compound  symmetry  functional  atomic volume [Å^3/atom]
BiCoTe  #198  r²SCAN+rVV10  21.3